First-principles data

Calculations on B on Si's site next to B on Si's site in 3C-SiC (F-43m) (in its lowest form at each charge) with DD-r2SCAN (remark: not checked against measurements) yield an Ω_rel at q = 0 of -9.5 Å³, a lower bound over defect orientations of the formation energy change per unit tensile biaxial strain in the (001) plane, defect charge 0 of 168 meV/%, a largest (most positive or least negative) strain derivative of the formation energy among defect orientations, (001) biaxial tension, q = 0 of 228 meV/%, a strain sensitivity of the defect formation energy under [110] uniaxial tensile stress, signed minimum over orientations (q = 0) of 37 meV/% and a maximum ∂E_form/∂ε over orientations, uniaxial tension along [110] with lateral relaxation, charge state 0 of 141 meV/%.
With DFT-HSE06, we obtain for the Sb interstitial in beta-Ga2O3 (in the lowest form on its migration path) (remark: a rival form or path lies close; not checked against measurements) a relaxation volume (charge state +3, electron reservoir at the VBM) of 21.2 Å³ and a defect relaxation volume in charge state +3 at EF = E_CBM of 43.4 Å³.
With DFT-HSE06, we obtain for a native Ga interstitial in hexagonal GaN (in its lowest form at each charge) (remark: not checked against measurements) a relaxation volume (charge state +3, electron reservoir at the VBM) of 15.2 Å³, a defect relaxation volume in charge state +3 at EF = E_CBM of 33.5 Å³, a biaxial strain coefficient of the formation energy ((001) plane, tensile strain positive) in charge state +3, Fermi energy at the valence-band maximum of -371 meV/% and a dE^f/dε under [100] uniaxial tension, charge state +3, EF = EV of -126 meV/%.
With DFT-r2SCAN, we obtain for Ag on Ta's site in theta-TaN (P-6m2) (remark: not checked against measurements) a defect relaxation volume of 2.5 Å³, a strain derivative of the formation energy under tensile biaxial strain in the (001) plane of -183 meV/% and a dE_f/dε (uniaxial stress ∥ [100], tensile ε > 0) of -65 meV/%.
With DFT-PBEsol, we obtain for the F interstitial in wurtzite BeO (P6_3mc) (in the lowest form on its migration path) (remark: a rival form or path lies close; not checked against measurements) a relaxation volume (charge state -1, electron reservoir at the VBM) of 13.2 Å³ and a defect relaxation volume in charge state -1 at EF = E_CBM of 5.5 Å³.
Calculations on Rh on Co's site in fluorite-type CoSi2 (Fm-3m) with DFT-PBEsol (remark: not checked against measurements) yield a defect relaxation volume of 6.7 Å³, a strain derivative of the formation energy under tensile biaxial strain in the (001) plane of -64 meV/% and a dE_f/dε (uniaxial stress ∥ [100], tensile ε > 0) of -20 meV/%.
Calculations on a substitutional Sb impurity at the Hf site in zircon-type HfO4Si (in its lowest form at each charge) with DFT-HSE06 (remark: not checked against measurements) yield a relaxation volume (charge state -1, electron reservoir at the VBM) of 11.4 Å³, a defect relaxation volume in charge state -1 at EF = E_CBM of 7.4 Å³, a biaxial strain coefficient of the formation energy ((001) plane, tensile strain positive) in charge state -1, Fermi energy at the valence-band maximum of -215 meV/% and a dE^f/dε under [100] uniaxial tension, charge state -1, EF = EV of -102 meV/%.
With DFT-r2SCAN, we obtain for Al on Zr's site in ZrAl (Cmcm) a relaxation volume in a 192-site supercell of -6.5 Å³, a shortest defect–Al distance of 2.68 Å and an off-center displacement of the Al defect atom of 0.36 Å.
Calculations on a substitutional F impurity at the O site paired with a substitutional N impurity at the O site in ferroelectric orthorhombic HfO2 (in its lowest form at each charge) with DD-r2SCAN (remark: not checked against measurements) yield a relaxation volume (charge state -2, electron reservoir at the VBM) of 8.0 Å³, a defect relaxation volume in charge state -2 at EF = E_CBM of 4.4 Å³, a biaxial strain coefficient of the formation energy ((001) plane, tensile strain positive) in charge state -2, Fermi energy at the valence-band maximum of -49 meV/% and a dE^f/dε under [100] uniaxial tension, charge state -2, EF = EV of 12 meV/%.
With DFT-r2SCAN, we obtain for the N interstitial in alpha-Al2O3 (in the lowest form on its migration path) (remark: not checked against measurements) a relaxation volume (charge state -3, electron reservoir at the VBM) of 16.0 Å³ and a defect relaxation volume in charge state -3 at EF = E_CBM of -7.9 Å³.
With DD-r2SCAN, we obtain for an Al-on-As antisite defect in zinc-blende AlAs (in its lowest form at each charge) (remark: not checked against measurements) a relaxation volume (charge state +1, electron reservoir at the VBM) of 10.9 Å³, a defect relaxation volume in charge state +1 at EF = E_CBM of 8.0 Å³, a biaxial strain coefficient of the formation energy ((001) plane, tensile strain positive) in charge state +1, Fermi energy at the valence-band maximum of -56 meV/% and a dE^f/dε under [110] uniaxial tension, charge state +1, EF = EV of -27 meV/%.
With DFT-r2SCAN, we obtain for a Sc-on-Si antisite defect in orthorhombic ScSi (Cmcm) a relaxation volume in a 192-site supercell of 13.4 Å³, a shortest defect–Si distance of 2.62 Å, an off-center displacement of the Sc defect atom of 0.23 Å and a net atomic charge of the Sc defect atom from Bader analysis of 0.33 e.
With DFT-PBEsol, we obtain for Cl on O's site next to a vacancy of O in MgO (Fm-3m) (in the lowest form on its migration path) (remark: a rival form or path lies close; not checked against measurements) a relaxation volume (charge state +3, electron reservoir at the VBM) of 23.9 Å³ and a defect relaxation volume in charge state +3 at EF = E_CBM of 53.2 Å³.
Calculations on Ni on Ti's site in Al3Ti (I4/mmm) (D022 structure) with DFT-r2SCAN yield a relaxation volume in a 256-site supercell of -6.6 Å³, a shortest defect–Al distance of 2.62 Å and a net atomic charge of the Ni defect atom from Bader analysis of -1.02 e.
Calculations on Mg on Al's site in Al (Fm-3m) with DFT-PBEsol (remark: this method missed its lab check) yield a defect relaxation volume of 4.9 Å³, a strain derivative of the formation energy under tensile biaxial strain in the (111) plane of -28 meV/% and a dE_f/dε (uniaxial stress ∥ [100], tensile ε > 0) of -8 meV/%.
Calculations on a substitutional Ir impurity in bcc W with DFT-r2SCAN (remark: the same calculation in PBEsol missed its lab check) yield a defect relaxation volume of -1.3 Å³, a strain derivative of the formation energy under tensile biaxial strain in the (110) plane of 32 meV/% and a dE_f/dε (uniaxial stress ∥ [100], tensile ε > 0) of 13 meV/%.